First-principles data

r2SCAN+rVV10 predicts that a free-standing (0001) film of 10 cation layers cut from wurtzite (P63mc) ZnO (2×2 cell, with 2 × (F⁻ added on the positive face and H⁺ added on the negative face) per 36 Å² cell) (remark: not checked against measurements) has a spacing between cation layers 7 and 8 (counted from the polarization's positive face) of 2.608 Å, a spacing between cation layers 8 and 9 (counted from the polarization's positive face) of 2.608 Å and a spacing between cation layers 9 and 10 (counted from the polarization's positive face) of 2.615 Å.
r2SCAN+rVV10 gives an unsupported (101) nanosheet comprising 8 cationic layers of orthorhombic Pca21-Hf₀.₅Zr₀.₅O₂ (polar axis c, Hf and Zr in alternate planes, with 1 × (3 O replaced by 2 N) on each face per 37 Å² cell, faces named by its polarization as cut) (remark: not checked against measurements; the film left that phase as it relaxed, and what it became depends on the search) a spacing between cation layers 7 and 8 (counted from the polarization's positive face) of 1.480 Å.